Computed values

Task: estimate the LC-ωPBE result for an In dangling bond with two As and one O back bonds near the interface between HfO2 and In-terminated InAs(001) (0.3 Å into the InAs from interface 1, the upper cation-terminated (001) face of InAs against HfO2, total charge 0, reaction: among the atoms of In• + HF, a step that breaks As-In and F-H and forms As-H) (remark: one path at one site in one model; a more direct path may be much lower; not checked against measurements).
Answer: energy of the transition state relative to the neutral dangling bond alone and HF in the gas 0.31 eV